Relaxed structures from a DFT study of the reaction RhCl3* → RhCl2* + Cl* on Al/Rh-terminated RhAl(110) precovered with 4.9 C2H5 per nm²

They can include metastable forms and reference structures, such as a clean host or a free molecule. Learned potentials proposed many of the starting structures, and made any amorphous part.

A slab (Al32C10H25Rh32), relaxed in rev-vdW-DF2 with the first 32 atoms held:
99
Lattice="10.3569 0 0 -3.4523 9.7646 0 0 0 22.5" pbc="T T F"
Rh 0.863 1.221 6
Al 3.452 1.221 6
Rh 6.042 1.221 6
Al 8.631 1.221 6
Al 0 3.662 6
Rh 2.589 3.662 6
Al 5.178 3.662 6
Rh 7.768 3.662 6
Rh -0.863 6.103 6
Al 1.726 6.103 6
Rh 4.315 6.103 6
Al 6.905 6.103 6
Al -1.726 8.544 6
Rh 0.863 8.544 6
Al 3.452 8.544 6
Rh 6.042 8.544 6
Al 0 0 8.114
Rh 2.589 0 8.114
Al 5.178 0 8.114
Rh 7.768 0 8.114
Rh -0.863 2.441 8.114
Al 1.726 2.441 8.114
Rh 4.315 2.441 8.114
Al 6.905 2.441 8.114
Al -1.726 4.882 8.114
Rh 0.863 4.882 8.114
Al 3.452 4.882 8.114
Rh 6.042 4.882 8.114
Rh -2.589 7.324 8.114
Al 0 7.324 8.114
Rh 2.589 7.324 8.114
Al 5.179 7.324 8.114
Rh 0.899 1.197 10.161
Al 3.462 1.21 10.245
Rh 6.063 1.218 10.219
Al 8.631 1.232 10.225
Al -0.007 3.668 10.22
Rh 2.576 3.677 10.185
Rh 7.748 3.674 10.237
Rh -0.855 6.086 10.217
Rh 4.321 6.1 10.179
Al -1.718 8.531 10.25
Rh 0.871 8.536 10.18
Rh 6.03 8.55 10.181
Al 5.186 3.655 10.256
Al 1.732 6.103 10.289
Al 6.91 6.092 10.264
Al 3.462 8.543 10.277
Rh -0.772 2.394 12.163
Rh 4.299 2.427 12.224
Rh -2.585 7.316 12.237
Rh 7.882 0.002 12.281
Al 1.762 2.379 12.343
Rh 0.892 4.794 12.299
Al 0.035 7.329 12.342
Al -3.388 9.747 12.344
Al 1.702 9.755 12.336
Rh 6.005 4.841 12.374
Al 3.448 4.92 12.351
Al 5.194 7.282 12.366
Rh 2.618 7.39 12.391
Rh -0.853 9.728 12.385
Al 8.608 4.868 12.527
Al 6.898 2.422 12.562
H 8.053 0.449 14.276
C 7.456 1.409 14.338
C -0.626 4.592 14.309
H 0.503 4.636 14.329
C 3.141 7.462 14.527
C 2.318 0.04 14.57
C 5.79 4.733 14.559
H -0.821 3.584 14.706
H 3.436 8.498 14.725
H 8.209 2.08 14.785
H 4.266 3.164 14.79
H 4.034 6.857 14.757
H 3.353 0.067 14.942
H 5.462 0.631 14.89
H 0.461 1.181 14.901
H 6.629 4.117 14.917
H 3.61 4.803 14.894
H 5.976 5.746 14.947
H -0.988 6.681 14.907
H -1.557 8.832 14.862
H 1.936 2.157 15.032
C 4.489 4.185 15.148
C 1.515 1.155 15.234
C 6.318 1.166 15.34
C -1.137 5.659 15.294
H 1.698 6.025 15.337
H 1.125 7.703 15.336
H 8.144 5.549 15.486
C 2.014 7.069 15.472
H 5.923 2.111 15.731
H 6.657 0.565 16.201
H 1.502 1.031 16.333
H 4.53 4.152 16.256
H -0.612 5.595 16.262
H 2.339 7.178 16.526
